Computed values

DFT (PBEsol) gives the TiSnS4(110) surface in #74 (7.5 Å film) a surface energy of 0.36 J/m2.

DFT (r2SCAN) gives the YAl4N5(100) surface in #12 (4.3 Å film) a surface energy of 3.27 J/m2.

PBE+D3(BJ) gives the ordered In0.5Ga0.5P(110) surface in #31 (10.7 Å film) (remark: doubtful: it includes the strain energy of another functional's geometry) a surface energy of 1.07 J/m2.

vdW-DF gives the η-AuSn4(001) surface in #68 (9.8 Å film) a surface energy of 0.45 J/m2.

DFT-LDA gives the Sc2InN3(100) surface in #12 (9.5 Å film) a surface energy of 2.45 J/m2.

RPBE gives the CsLaNF(11-20) surface in #160 (5.8 Å film) a surface energy of 0.44 J/m2.

PET-OMAD-S+D3(BJ) (machine-learned potential) predicts that the (11-20) surface of Ga2AlPAs2 in P3m1 (5.9 Å film) has a surface energy of 1.05 J/m2.

revPBE+D3(BJ) predicts that the (110) surface of zinc-blende AlP in F-43m (3.9 Å film) (remark: doubtful: it includes the strain energy of another functional's geometry) has a surface energy of 1.10 J/m2.

DFT (PBEsol) predicts that the BaAg2TiSe4(010) surface in #23 (7.5 Å film) has a surface energy of 0.16 J/m2.

PET-OMat-S (machine-learned potential) predicts that the dhcp aluminum(0001) surface (11.8 Å film) has a surface energy of 0.73 J/m2. In experiments on Al (fcc, Fm-3m), the mean surface energy is 1.14 J/m².

PET-OMAD-S (machine-learned potential) gives the V2TaMoC4(010) surface in #12 (4.5 Å film) a surface energy of 3.16 J/m2.

SevenNet-0+D3(BJ) (machine-learned potential) predicts that a (010) slab of zirconium germanate (ZrGeO4) in #65 (6.8 Å film) has a surface energy of 1.08 J/m2.

DFT (PBE) gives the ScNbB2(100) surface in #31 (4.7 Å film) a surface energy of 2.46 J/m2.

PET-OMAD-S (machine-learned potential) predicts that the BiPd(11-20) surface in #194 (13.0 Å film) has a surface energy of 0.79 J/m2.

DFT-LDA gives the (110) surface of Rh in Fm-3m (4.0 Å film) (remark: doubtful: it includes the strain energy of another functional's geometry) a surface energy of 2.96 J/m2.

vdW-DF-C09 predicts that the (001) surface of MnP-type NiSi in Pnma (14.0 Å film) (remark: doubtful: it includes the strain energy of another functional's geometry) has a surface energy of 2.42 J/m2.

DFT (PBE) gives a (100) slab of bismuth oxyselenide (Bi2O2Se) in #139 (5.9 Å film) a surface energy of 0.69 J/m2.

Stillinger-Weber (force field) gives the (010) surface of Zn3S2Se in Imm2 (5.8 Å film) a surface energy of 1.14 J/m2.

CHGNet 0.3.0 (machine-learned potential) gives the Si2CGe(11-20) surface in #160 (6.7 Å film) a surface energy of 0.65 J/m2.

SCC-DFTB (tight binding) gives the hcp elemental silver(10-10) surface in #194 (4.9 Å film) a surface energy of 1.04 J/m2. Measurements on Ag (Fm-3m) find a mean surface energy of 1.14 J/m² (crystal-vapor).

DFT-LDA predicts that the O'3-sodium nickelate(100) surface (5.0 Å film) (remark: doubtful: it includes the strain energy of another functional's geometry) has a surface energy of 1.12 J/m2.

DFT (PBE) gives the Ta2NbRu3(110) surface in #123 (8.6 Å film) (remark: doubtful: it includes the strain energy of another functional's geometry) a surface energy of 2.35 J/m2.

DFT (PBE) predicts that the MnNiAs(110) surface in #216 (10.0 Å film) has a surface energy of 1.28 J/m2.

DFT-LDA gives the In2AlPAs2(010) surface in #8 (8.4 Å film) (remark: doubtful: it includes the strain energy of another functional's geometry) a surface energy of 0.74 J/m2.